Computed values

formula	space group	system	functional	remark	specific surface energy [J m⁻²]
orthorhombic Sr₂La₂O₅(001) slab	Cmce, orthorhombic	13.6 Å film	DFT-PBEsol	-	1.34
hexagonal FeGa₂Al₆(10-10) slab	P-62m, hexagonal	6.1 Å film	DFT (LDA)	doubtful: it includes the strain energy of another functional's geometry	1.15
tetragonal Ca₂Sc₂Sb₂P(100) slab	I4/mmm, tetragonal	4.8 Å film	MACE-MPA-0 (machine-learned potential)	-	0.61
VO	P4/nmm	(100) surface, 4.2 Å film	r2SCAN+D3(BJ)	-	1.91
YScZnIn	F-43m	(110) surface, 7.5 Å film	PET-OMat-S (machine-learned potential)	-	0.98
tetragonal VAgAl₂(110) slab	P4/mmm, tetragonal	9.7 Å film	PET-OMat-S (machine-learned potential)	-	1.42
tetragonal Ir₃PtAl₄(110) slab	P4/mmm, tetragonal	10.3 Å film	DFT (LDA)	doubtful: it includes the strain energy of another functional's geometry	2.50
orthorhombic Cd₂Zn₃S₃Se₂(100) slab	Imm2, orthorhombic	7.9 Å film	DFT-r2SCAN	-	0.43
orthorhombic In₃Al₂As₄Sb(010) slab	Imm2, orthorhombic	8.5 Å film	WC	doubtful: it includes the strain energy of another functional's geometry	0.62
CsMo3S3	P63/m	(0001) surface, 6.6 Å film	PET-MAD-S 1.6 (machine-learned potential)	-	0.96
hexagonal Sc₂Fe₃Si(10-10) slab	P6₃/mmc, hexagonal	12.7 Å film	DFT-r2SCAN	doubtful	1.95
monoclinic MgSnFeF₆(100) slab	C2, monoclinic	10.5 Å film	DFT-PBEsol	-	0.36
tetragonal MgZrNi₂Bi₂(110) slab	I-42d, tetragonal	10.9 Å film	DFT-PBEsol	-	1.31
Ruddlesden-Popper strontium orthotitanate(001) slab	-	18.8 Å film	PBEsol+U	doubtful: it includes the strain energy of another functional's geometry	0.73
InAlSe2	C2/c	(010) surface, 12.1 Å film	DFT-PBEsol	-	0.20
monoclinic Ta₄W₃Mo₄(110) slab	C2/m, monoclinic	8.9 Å film	r2SCAN+SOC	doubtful: it includes the strain energy of another functional's geometry	3.21
hexagonal VSn₂(0001) slab	P6₄22, hexagonal	4.9 Å film	DFT-r2SCAN	-	0.66
hexagonal Sc₆RuGe₂(10-10) slab	P-62m, hexagonal	6.2 Å film	DFT-HSE06	doubtful: it includes the strain energy of another functional's geometry	1.29
tetragonal ordered W₀.₆₂₅Mo₀.₃₇₅(110) slab	P4/mmm, tetragonal	8.9 Å film	r2SCAN+SOC	doubtful: it includes the strain energy of another functional's geometry	3.37
RhCoP	P4/nmm	(100) surface, 3.5 Å film	DFT-HSE06	doubtful: it includes the strain energy of another functional's geometry	1.49
monoclinic Sc₂InN₃(010) slab	C2/c, monoclinic	9.6 Å film	r2SCAN+rVV10	doubtful: it includes the strain energy of another functional's geometry	2.50
hexagonal MgZnSSe(10-10) slab	P6₃mc, hexagonal	3.5 Å film	DFT-HSE06	-	0.35
cubic MnPd₂Sn(110) slab	Fm-3m, cubic	8.9 Å film	PET-OMat-S (machine-learned potential)	-	0.96
tetragonal CaLaCo₄Ge₄(101) slab	P4/mmm, tetragonal	14.8 Å film	r2SCAN+rVV10	doubtful: it includes the strain energy of another functional's geometry	1.76